DFT results

CdZn2SeTe2 (Imm2) was studied in MACE-MPA-0 (machine-learned potential), where its volume per atom equals 29.9 Å³/atom.